Computed values

According to PET-MAD (a learned potential), B hopping along Si³⁺-O-Si³⁺ at a thick rough Si(001)/SiO2 interface, model C (across 24: Si-O-Si 147°) with charge +1 has an energy difference for the hop (final minus initial) of 0.693 eV and a migration barrier of 2.77 eV.
According to PET-MAD (a learned potential), O hopping along Si⁰-Si²⁺-O at a Si(001)/SiO2 interface, model B (entry 30: Si-Si 2.37 Å, Si-O-Si 143°) at +5.8% strain has an energy difference for the hop (final minus initial) of 5.33 eV and a migration barrier of 5.55 eV.
According to PET-MAD (a learned potential), C migration along the O–Si⁴⁺–O path in a-SiO2 containing an oxygen vacancy under +0.2% strain (around site 4, Si–O–Si angles 115° and 117°) has an energy difference for the hop (final minus initial) of 0.499 eV and a migration barrier of 1.05 eV.